formula  space group  case  theory  remark  surface energy [J/m²]
Ag$_{3}$AsSe$_{4}$  Pmn2$_{1}$  (120) face  r2SCAN+rVV10  perhaps lowered by a distortion  0.3
antiperovskite InNTm$_{3}$  -  (110) face  r2SCAN  -  1.6
zirconium zinc germanide ZrZnGe$_{2}$  P4/nmm  (110) face  r2SCAN  -  1.2
triclinic zinc molybdate  -  (011) face  r2SCAN  -  0.4
titanium copper oxide Ti$_{4}$Cu$_{2}$O  Fd$\bar{3}$m  (311) face  r2SCAN  -  2.2
yttrium rhodium oxide YRhO$_{3}$  Pnma  (010) face  PBEsol  may be polar  1.9
NdCu2Mn5O12  Immm  (101) surface  r2SCAN  -  1.3
Mg-Au compound MgAu$_{2}$  I4/mmm  (103) face  r2SCAN  -  1.0
tungsten silicide WSi  P4/nmm  (110) face  r2SCAN  -  2.5
yttrium nickel silicide YNi$_{6}$Si$_{4}$  P$\bar{6}$m2  (10$\bar{1}$1) face, spin polarization neglected  r2SCAN  -  1.9
MoZn7  Fm-3m  (110) surface  PBEsol  -  1.5
KLaSe$_{4}$Si  P2$_{1}$  (001) face  r2SCAN  -  0.1
barium platinum titanium oxide Ba$_{6}$PtTi$_{5}$O$_{18}$  P3m1  (10$\bar{1}$1) face  r2SCAN+rVV10  may be polar  1.4
scandium gallium nitride Sc$_{3}$GaN$_{2}$  P6$_{3}$/mmc  (0001) face  LDA  -  2.0
hafnium tungsten oxide HfWO$_{4}$  P2/c  (110) face  r2SCAN  -  0.5
Zn4B6O13  I-43m  (111) surface  r2SCAN  may be polar  1.3